First-principles data

In2Nb3Br9 in C2/m
functional: r2SCAN+rVV10 with independent particles and HSE06's gap, at long wavelengths
long-wavelength birefringence in the independent-particle approximation: 0.023
n(0) (IPA): 2.75

Sr3(BO3)2 in R-3c
functional: r2SCAN+rVV10 with independent particles and HSE06's gap, at long wavelengths
long-wavelength birefringence in the independent-particle approximation: 0.084
n(0) (IPA): 1.70

AsCl5 in Pmmn
functional: r2SCAN with independent particles and HSE06's gap, at long wavelengths
long-wavelength birefringence in the independent-particle approximation: 0.091
n(0) (IPA): 1.78

CsGeSiH in P3m1
functional: r2SCAN with independent particles and r2SCAN's gap, at long wavelengths
long-wavelength birefringence in the independent-particle approximation: 0.438
n(0) (IPA): 2.95

Sr4Al6O11Te in Cm
functional: r2SCAN with independent particles and HSE06's gap, at long wavelengths
long-wavelength birefringence in the independent-particle approximation: 0.013
n(0) (IPA): 1.78

Li2S2 in P63/mmc
functional: r2SCAN+rVV10 with independent particles and HSE06's gap, at long wavelengths
long-wavelength birefringence in the independent-particle approximation: 0.586
n(0) (IPA): 2.22

Li3LaSbP in P2/m
functional: r2SCAN with independent particles and G0W0's gap, at long wavelengths
long-wavelength birefringence in the independent-particle approximation: 0.114
n(0) (IPA): 3.38

BS2 in Cm
functional: r2SCAN with independent particles and HSE06's gap, at long wavelengths
long-wavelength birefringence in the independent-particle approximation: 0.657
n(0) (IPA): 2.04

Si3Cl4F4 in Cc
functional: r2SCAN+rVV10 with independent particles and HSE06's gap, at long wavelengths
long-wavelength birefringence in the independent-particle approximation: 0.099
n(0) (IPA): 1.69

Cs2Pd3S4 in Fmmm
functional: r2SCAN+rVV10 with independent particles and HSE06's gap, at long wavelengths
long-wavelength birefringence in the independent-particle approximation: 0.038
n(0) (IPA): 2.50

TaNbO5 in I4/mmm
functional: r2SCAN with independent particles and HSE06's gap, at long wavelengths
long-wavelength birefringence in the independent-particle approximation: 0.004
n(0) (IPA): 2.10

Cs2PdBr4 in P4/mmm
functional: r2SCAN+rVV10 with independent particles and HSE06's gap, at long wavelengths
long-wavelength birefringence in the independent-particle approximation: 0.203
n(0) (IPA): 1.77

LiTi6Nb3O20 in Cmm2
functional: r2SCAN with independent particles and HSE06's gap, at long wavelengths
long-wavelength birefringence in the independent-particle approximation: 0.200
n(0) (IPA): 2.38

SnF3 in Fm-3m
functional: r2SCAN with independent particles and HSE06's gap, at long wavelengths
long-wavelength birefringence in the independent-particle approximation: 0.000
n(0) (IPA): 1.54

Si2P4O3F2 in P21
functional: r2SCAN+rVV10 with independent particles and HSE06's gap, at long wavelengths
long-wavelength birefringence in the independent-particle approximation: 0.482
n(0) (IPA): 2.38

Rb2Hg3Sn2F12 in R-3
functional: r2SCAN+rVV10 with independent particles and HSE06's gap, at long wavelengths
long-wavelength birefringence in the independent-particle approximation: 0.412
n(0) (IPA): 1.80